Calculated properties

PBEsol+D3(BJ) predicts that Ga<sub>3</sub>P<sub>2</sub>As [P3m1] has a computed smallest valence-to-conduction band gap at the same k-point of 1.238 eV.